LDA (VWN) run on Cu2As (space group P4/nmm), (001) surface, 5.9 Å film finished: density of states within about 0.2 eV of the Fermi energy = 0.458 states/eV per atom
DFT-r2SCAN run on Sn₄Cu₃Au (space group C2/m) finished: density of states within about 0.2 eV of the Fermi energy = 0.304 states/eV per atom
r2SCAN+D3(BJ) run on WNbS₂Te₂ (space group Cm), two-dimensional crystal, 2 layers thick finished: density of states within about 0.2 eV of the Fermi energy = 0.576 states/eV per atom
vdW-DF run on VSe₂ (space group P3̄m1) finished: density of states within about 0.2 eV of the Fermi energy = 0.984 states/eV per atom, avg. Fermi velocity vF = 2.226 10⁵ m/s